Computed values

Within r2SCAN+rVV10 + transition-state theory with a kT/h prefactor, a regular Si-O bond in the near-interface region of SiO₂ on the polar surfaces of the 4H polytype of SiC (1.7 Å into the amorphous SiO2 from interface 1, the Si face, (0001), of 4H-SiC against SiO2, total charge 0, reaction: among the atoms of Si-O + HF, a step that breaks F-H and forms Si-F and O-H) (remark: one path at one site in one model; a more direct path may be much lower; not checked against measurements) is found to have a lg(kf/s⁻¹), ZPE-corrected, at 125 °C of 0.0 and a lg(kf/s⁻¹), ZPE-corrected, at 400 °C of 5.5.